Simulation summary

With PET-MAD-S 1.6 (machine-learned potential), we obtain for ZnSn2CdTe4 (space group C2/m, no. 12) (remark: without LO-TO splitting) a top optical phonon of 134 cm⁻¹.
Calculations on CaYGe2 (space group Amm2) with GGA-PBEsol yield a volume of 23 Å³ per atom.
Calculations on Bi2In2Se5 (space group P-3m1, no. 164) (under biaxial strain of -1.5% in the (0001) plane) with HSE06+D3(BJ) yield a calculated band gap of 0.0 eV.
With GGA-PBEsol, we obtain for AuRhZr2 (space group P4/mmm, no. 123) an elastic constant C13 of 162.9 GPa, an elastic constant C33 of 238.3 GPa, an elastic constant C44 of 80.02 GPa, a Drude plasma energy (mean over directions) of 6.123 eV, a Drude plasma energy (in the basal plane) of 6.064 eV and a Drude plasma energy (along c) of 6.239 eV.
With HSE, we obtain for NiCuMoTi3 (space group I4/mmm, no. 139) ((110) in-plane biaxial strain of +2%, no out-of-plane cell relaxation) a calculated band gap of 0.0 eV.
With r²SCAN, we obtain for Sn2HgMgAs3P (space group P1, no. 1) (under biaxial strain of +0.75% in the (001) plane) a lowest optical phonon at the zone centre (negative if imaginary) of 40.59 cm⁻¹.
With r²SCAN, we obtain for Mn2CaP2 (space group P-3m1, no. 164) (uniaxially strained by +1.5% along [0001], zero transverse strain) a net moment of 1.2 μB per atom.
With GGA-PBEsol, we obtain for CaBaS2O8 (space group R-3, no. 148) a mean electron mass of 0.49 electron masses.
Calculations on Na4HCl2Br (space group P2/m, no. 10) with r²SCAN yield a density of 2.317 g/cm³, a mean distance to the nearest neighbour of 2.743 Å, a lattice constant a of 6.835 Å, a lattice constant b of 3.961 Å, a lattice constant c of 6.837 Å and a β of the conventional cell of 109.3 °.
With r²SCAN, we obtain for In3MgO (space group Pm-3m, no. 221) a density of states within about 0.2 eV of the Fermi level of 0.420 states/eV per atom.
With PET-OMAD-S (machine-learned potential), we obtain for CaMg2NBi (space group P4/mmm, no. 123) an elastic Debye temperature of 388.1 K.
Calculations on OsSrRb2O6 (space group Fm-3m, no. 225) with MACE-MPA-0 (machine-learned potential) yield an energy of formation of -1.8 eV per atom.